- amorphous Hf2Si2O5N2 network, one triplet O2 molecule, at one supercell's bottleneck, with a closest O–Hf contact of 2.16 Å and its centre 1.23 Å from the nearest atom of the empty host: r2SCAN on r2SCAN+rVV10 geometries (remark: not checked against measurements; a learned potential made the glass; bonds of the glass change; the search can miss sites where the gas takes an electron or reacts; for the intact gas, which may also react with the glass; what the saddle joins is unconfirmed; the gas is partly an ion, which semilocal DFT favours; some of the gas's spin passes to the glass; the top is approximate, as no saddle converged) E_TS − E_gas for permeation (TS: highest point of the easiest path through the glass, gas: free-gas reference state) 2.64 eV, migration barrier from the lowest-energy site to the highest saddle point on the most favorable path through the glass 2.83 eV
- amorphous CaMgSi2O6 network, one H2O molecule, at one cell's bottleneck, in a ring of 3 Mg, 2 Si and 5 O atoms, centred 1.52 Å from the nearest atom of the undisturbed glass, closest contact H to O 1.54 Å: r2SCAN+rVV10 (remark: not checked against measurements; a learned potential made the glass; bonds of the glass change; for the intact gas, which may also react with the glass; one of the path's saddles is unconfirmed, so the barrier may be too low; a lower path may be missing) E_TS − E_gas for permeation (TS: highest point of the easiest path through the glass, gas: free-gas reference state) 0.29 eV, migration barrier from the lowest-energy site to the highest saddle point on the most favorable path through the glass 1.71 eV, ZPE correction to the activation energy of permeation 0.13 eV
- amorphous Na2Si2O5, one H2 molecule, at one cell's bottleneck, in a ring of 2 Na, 3 Si and 5 O atoms, centred 1.74 Å from the nearest atom of the undisturbed glass, closest contact H to O 2.01 Å: PBE0-D3(BJ) on r2SCAN+rVV10 geometries (remark: not checked against measurements; a learned potential made the glass; bonds of the glass change) E_TS − E_gas for permeation (TS: highest point of the easiest path through the glass, gas: free-gas reference state) 0.58 eV, migration barrier from the lowest-energy site to the highest saddle point on the most favorable path through the glass 0.75 eV
- amorphous La2Si2O7, one triplet O2 molecule: r2SCAN+rVV10 (remark: not checked against measurements; a learned potential made the glass; the search can miss sites where the gas takes an electron or reacts; in some cells one of the path's saddles is unconfirmed, so the barrier may be too low, or a lower path may be missing, or the barrier is only a lower bound for its path) overall permeation barrier along the optimal minimum-energy path (MEP) through the glass, referenced to the isolated gas species (5-cell median) 1.76 eV, ZPE-corrected permeation barrier (highest point on the lowest-barrier path through the glass, relative to the free gas, median of 5 cells) 1.82 eV, median diffusion barrier over 5 cells (highest point on the lowest-barrier path through the glass, relative to the lowest-energy site) 1.73 eV, migration energy E_m including zero-point energy (highest point of the easiest path across the glass, relative to the most stable site, 5-cell median) 1.72 eV